(110) AsBi3S6 surface in Cmc21, S termination above Bi / r²SCAN+rVV10 / out-of-plane displacement of outer sulfur atoms (positive away from the slab centre) 0.06 Å
Ba3Al2S6 in C2/c, (001) surface, ending in Ba over S / r²SCAN+rVV10 / out-of-plane displacement of outer barium atoms (positive away from the slab centre) -0.72 Å
(101) CsMo2O8Y surface in P2/c, O termination above O and 2 O / r²SCAN / out-of-plane displacement of outer oxygen atoms (positive away from the slab centre) 0.41 Å
(01-12) ordered Mg0.5Cd0.5O surface in R-3m, O termination above MgCd / r²SCAN / out-of-plane displacement of outer oxygen atoms (positive away from the slab centre) -0.21 Å
(112) D022 niobium trialuminide surface in I4/mmm, NbAl3 termination above NbAl3 / r²SCAN / out-of-plane displacement of outer niobium atoms (positive away from the slab centre) -0.07 Å
(210) BIN2Sr2 surface in P21/m, 2 N termination above SrN2 / r²SCAN / out-of-plane displacement of outer nitrogen atoms (positive away from the slab centre) -0.52 Å
(101) Nd4Ni3O8 surface in I4/mmm, half a layer of O termination above Nd, O, Nd, O and NiO / r²SCAN+U / out-of-plane displacement of outer oxygen atoms (positive away from the slab centre) -0.04 Å
Sc2FeZnC in P4/mmm, (001) surface, ending in half a plane of FeZn over Sc2C / r²SCAN / out-of-plane displacement of outer iron atoms (positive away from the slab centre) -0.03 Å / out-of-plane displacement of outer zinc atoms (positive away from the slab centre) 0.00 Å